Simulation summary

O8TiVW2 (space group Cmmm) by PET-OMat-S (machine-learned potential) (remark: not the ground state; doubtful: it relaxed to a cell whose proportions differ from the given one's by over 8%; without LO-TO splitting) => highest zone-center phonon 861 cm⁻¹
LiSeAsS (space group Cm), +0.5% biaxial strain in the (100) plane by HSE06+BSE => median energy of the optical transitions 1.642 eV
GaYZn (space group Imm2) by DFT (PBEsol) => density of states within about 0.2 eV of the Fermi level 0.629 states/eV per atom
Co2GaSc3 (space group P4/mmm), spins alternating (110) planes by DFT (PBEsol) => density 5.665 g/cm³, mean distance to the nearest neighbour 2.696 Å
Cl5HSi2 (space group P21/c) by r2SCAN+D3(BJ)-ATM => hole mass (harmonic mean over directions) 2.954 m_e
In6AlSb7 (space group R3m), +1.5% uniaxial strain along [1-100], other dimensions held by HSE06 hybrid DFT => calculated smallest direct gap 0.360 eV
Li4N2Ni (space group Immm) by r2SCAN meta-GGA (remark: not the ground state) => density 2.208 g/cm³, mean distance to the nearest neighbour 1.907 Å, lattice constant a 3.445 Å, lattice constant b 5.154 Å
C14H16N2Se6 (space group P-1), at 4 GPa by HSE06+D3(BJ) (remark: doubtful) => hole mass (harmonic mean over directions) 1.566 m_e